First-principles data

| crystal | symmetry | case | method | remark | result |
|---|---|---|---|---|---|
| Ba2SrMg | Cmmm | - | SG4 | - | electronic DOS in a window of about ±0.4 eV centered on the Fermi energy 1.285 states/eV per atom |
| WC-type ZrSe | P-6m2 | - | r2SCAN+rVV10 | - | volume per atom 20.0 Å^3/atom |
| TiPtNiZn | I-4m2 | -2.25% uniaxial strain along [100], other dimensions held | r2SCAN meta-GGA | - | average band velocity magnitude at EF 1.792 10⁵ m/s; strain energy per atom 4.888 meV atom⁻¹; uniaxial tensile stress (negative in compression) -5.369 GPa |
| Pb3S2Se4Sn3 | C2, no. 5 | -1% equibiaxial strain in (010) | r2SCAN meta-GGA | - | unit-cell edge length a 7.314 angstrom; cell length b 13.10 angstrom; c lattice constant 7.311 angstrom; density ρ 6.832 g/cm3; average nearest-neighbor distance ⟨dNN⟩ 2.859 angstrom; minimum distance from S to its nearest neighbors 2.735 angstrom |
| ordered Sr0.5Ca0.5Ir2Ge2 | Cmmm, no. 65 | +1.5% equibiaxial strain in (001) | PET-OMat-S (machine-learned potential) | - | strain energy per atom 5.338 meV atom⁻¹; mean in-plane stress σ∥ (positive = tensile) 2.900 GPa |
| intermetallic Au2InZn3 | P-4m2, no. 115 | - | r2SCAN meta-GGA | - | Drude plasma energy ħω_p averaged over directions 8.052 eV; basal-plane Drude plasma energy ħω_p 8.280 eV; ħω_p,c 7.574 eV; direction-averaged ρλ 9.504 10⁻¹⁶ Ω m²; ab-plane ρ × λ 9.097 10⁻¹⁶ Ω m²; ρ0λ along c 10.44 10⁻¹⁶ Ω m² |
| N3PZn2 | Cmc2_1, no. 36 | -1% [100] uniaxial strain | r2SCAN meta-GGA | - | maximum first-shell bond length around phosphorus 1.723 angstrom; mean ε_trans 0.254 % |
| PdTa2S4Se2 | C2/m | - | HSE06+D3(BJ) | - | formation energy per atom -1.00 eV per atom |
| KInC2O6 | R-3 | - | SevenNet-0 (machine-learned potential) | without LO-TO splitting | highest optical phonon frequency at Γ 1337 cm⁻¹ |
| intermetallic PtZn3 | Pmm2, no. 25 | - | DFT (PBEsol) | - | lowest optical phonon frequency at Γ (imaginary shown as negative) 87.76 cm⁻¹; electron-phonon interaction constant lambda 0.403; electronic mean free path ℓ at 300 K 11.63 nm |
| CdHgMg2Te6Zn2 | P2, no. 3 | +2.4% equibiaxial strain in (001) | HSE06 hybrid DFT | without LO-TO splitting | highest optical phonon frequency at Γ 255 cm⁻¹ |
| LiTiNO | Pmmn | - | MACE-MPA-0+D3(BJ) (machine-learned potential) | without LO-TO splitting | highest optical phonon frequency at Γ 593 cm⁻¹ |
| LiAu2Sn | Fm-3m | - | DFT (PBEsol) | - | volume per atom 17.7 Å^3/atom |
| TeSe2 | C2 | -2.25% biaxial strain in the (010) plane | PET-OMAD-S+D3(BJ) (machine-learned potential) | doubtful: it relaxed to a cell whose proportions differ from the given one's by over 8% | volume per atom 23.8 Å^3/atom |
| PdCuIn2 | P-3m1 | - | HSE06 hybrid DFT | - | computed band-gap energy 0.00 eV |
| cesium potassium silver antimonide Cs3K2AgSb2 | R-3m, no. 166 | - | DFT (PBEsol) | - | electron band mass 0.19 m0 |